Calculated properties

crystal  symmetry  case  theory  remark  result
(111) face of bare silver  -  ordered monolayer of the alcohol C8H18O (R-OH → RO* + ½ H2, R = octyl), 2-molecule cell, 3.97 molecules/nm²  rev-vdW-DF2  this kind of calculation missed its lab check; such tilts were far too large  avg. tail tilt vs. surface normal 45 degrees
zinc-blende carborundum  -  silicon-site molybdenum (Mo(Si)), total magnetic moment 0 μB for q = +2 and 1 μB for q = +1  HSE06  such values missed their lab check  Franck–Condon relaxation energy in charge state +2 after a vertical transition from charge state +1 0.33 eV; electron–phonon coupling strength (Huang–Rhys factor) in charge state +2, from the geometry of charge state +1 3.8; effective vibrational energy ħΩ of the charge +2 state along the +2/+1 configuration coordinate 79 meV; Franck–Condon relaxation energy in charge state +1 after a vertical transition from charge state +2 0.33 eV; electron–phonon coupling strength (Huang–Rhys factor) in charge state +1, from the geometry of charge state +2 3.9; effective vibrational energy ħΩ of the charge +1 state along the +2/+1 configuration coordinate 79 meV
hexagonal ZrPtGa  P-62m  -  HSE06  not checked against measurements; the lattice has imaginary phonons at 295 K in one or more functionals  specific Sharvin conductance, (0001) plane 0.529 ×10¹⁵ S/m²; specific Sharvin conductance, (10-10) plane 0.0579 ×10¹⁵ S/m²; specific Sharvin conductance, (11-20) plane 0.0575 ×10¹⁵ S/m²; specific Sharvin conductance, (10-11) plane 0.457 ×10¹⁵ S/m²; orientation-averaged ballistic conductance per unit area 0.269 ×10¹⁵ S/m²
am-InGaZnO4  -  In atom (with a share of the trapped electrons; neighbours O at 2.23, 2.23, 2.25 and 2.41 Å; nearest metal In at 2.98 Å; 1.84 Å from the defect) at an O vacancy holding one H (charge -1; as H on metal; the missing O was bonded to 3 In; nearest metals In at 1.7 Å, In at 1.8 Å, In at 2.2 Å, Zn at 3.1 Å and In at 3.2 Å)  LAK on r²SCAN geometries  such values missed their lab check, which had only other elements; a learned potential made the glass; it may ionize in a larger cell; metals trap two of the electrons, and in HSE06 such forms are almost never as stable as charge +1; the sign means little, as η is near 1  indium-115 quadrupolar coupling C_Q -137 MHz; EFG tensor asymmetry 0.82
aqueous reaction of H3PO4 with B(OH)2-OSi(OH)3 (a model cluster for borosilicate glass) that breaks the B–O bond  -  no added explicit water, 1 mol L⁻¹ etchant, associative reaction path  LC-ωPBE-D3(BJ)/SMD//B3LYP-D4  this method missed its lab check; the change with temperature is unreliable  per-bond log10 TST rate (rate in s⁻¹) for 1 M etchant at T = 80 °C 3.9; per-bond log10 TST rate (rate in s⁻¹) for 1 M etchant at T = 160 °C 3.9
amorphous Ga-Zn-O with Ga:Zn = 2:1  -  Zn atom (bonded to 4 O; 3.47 Å from the defect) at an O vacancy holding one H (charge +1; as H on metal; the missing O was bonded to 2 Ga and 1 Zn; nearest metals Ga at 1.9 Å, Zn at 2.0 Å, Ga at 2.5 Å, Ga at 2.5 Å and Zn at 3.5 Å)  r2SCAN  such values missed their lab check; a learned potential made the glass; includes a lasting rearrangement of the glass  electric quadrupole interaction constant C_Q(⁶⁷Zn) -22.6 MHz; EFG tensor asymmetry 0.37
hafnium zirconate (HfZrO4)  Pc  hafnium-site manganese (Mn(Hf)), polar orthorhombic phase, Hf and Zr in alternate (001) planes, charge -1, spin 2, about C1 symmetry, nucleus: O with 2 Zr at 1.97 to 2.09 Å and 1 Mn at 2.12 Å, 2.12 Å from the atom with the most spin  HSE06  -  atomic p spin population ρ_p (PAW sphere) 0.053 electrons
clean (111) surface of iridium  -  band of the C-C stretch of CH2 bonded to C and Ir (one mode per cell) at the reacting site after the step Ru(EtCp)2 → C14H17Ru* + H* (Ru(EtCp)2 dissociates at a C-H bond of an ethyl's CH3), cell area 1.0 nm²  PBEsol  the product may have lower forms  average bond length for the stretching mode 1.524 Å
amorphous In-Zn-O with In:Zn = 1:3  -  O atom (bonded to 1 In and 3 Zn; 3.07 Å from the defect) at an O vacancy (charge 0; the missing O was bonded to 1 In and 3 Zn; nearest metals Zn at 1.8 Å, Zn at 1.9 Å, In at 2.2 Å, Zn at 2.8 Å and Zn at 3.4 Å)  r2SCAN  such values missed their lab check; a learned potential made the glass  ¹⁷O C_Q 2.73 MHz; EFG tensor asymmetry 0.78
amorphous In-Ga-Zn oxide (In:Ga:Zn = 3:1:1)  -  In atom (bonded to 6 O; to 5 O without the defect; 3.31 Å from the defect) at an O vacancy with one H 3.4 Å away (charge -1; as H on metal; the missing O was bonded to 2 In, 1 Ga and 1 Zn; the metals nearest to the vacant site are In at 1.9 Å, In at 1.9 Å, In at 2.5 Å, Zn at 2.5 Å and Ga at 3.3 Å)  LAK on r²SCAN geometries  such values missed their lab check, which had only other elements; a learned potential made the glass; metals trap two of the electrons, and in HSE06 such forms are almost never as stable as charge +1  indium-115 quadrupolar coupling C_Q -122 MHz
clean (110) surface of In0.5Ga0.5As  -  recoil ejection of In from the surface, 25° off-normal (outward) kick at a random open azimuth to the In with 3 In-As bonds to the surface, height 0.71 Å below the highest atom, 6.46 eV, one trajectory, 1.46 nm² cell, 0 K  r²SCAN molecular dynamics  -  E_kin,⊥ of the In atom at 19.12 fs 4.75 eV; E_kin,⊥ of the In atom at 37.14 fs 3.77 eV; E_kin,⊥ of the In atom at 57.15 fs 3.15 eV; E_kin,⊥ of the In atom at 82.14 fs 2.76 eV; E_kin,⊥ of the In atom at 104.88 fs 2.38 eV; E_kin,⊥ of the In atom at 129.34 fs 1.99 eV
an α-In2Se3-type monolayer of AlInTe3 (Te-Al-Te-In-Te from the bottom)  -  the polar form is the one with its fourfold metal below, uniform polarization reversal at fixed lattice  LDA  not checked against measurements; the gap closes away from the polar form, so it's sensitive to the k-mesh  switching barrier from the polar form 36.12 meV per 5-atom cell; switching barrier back from the reversed form 101.79 meV per 5-atom cell